First-principles data

HSE03 gives Hf$_{3}$Sr$_{4}$O$_{10}$ in No. 139 a computed smallest direct gap of 5.241 eV.